Simulation summary

| compound | symmetry | system | method | result |
|---|---|---|---|---|
| ordered Sr0.5Ca0.5IrSi | P4mm | neutral strontium monovacancy (V_Sr), cell size N_atoms = 24 | HSE06 | density of states within about 0.4 eV of the Fermi level 0.407 states/eV per atom |
| Ni2CuAl | I4/mmm | - | r²SCAN | volume 11.2 Å³/atom |
| BaCo2F6 | P-31m | - | PET-OMat-S (machine-learned potential) | shear modulus (Hill average) 19.95 GPa; Young's modulus (Hill average) 53.92 GPa; elastic constant C11 88.29 GPa; elastic constant C12 52.01 GPa; elastic constant C13 47.13 GPa; elastic constant C33 78.05 GPa |
| LuCuPbSe3 | Cmcm | cadmium replacing lutetium (Cd_Lu), 1/6 substitution | HSE06 | theoretical widest gap near the Fermi level 1.707 eV; theoretical gap between filled and empty levels 0.000 eV |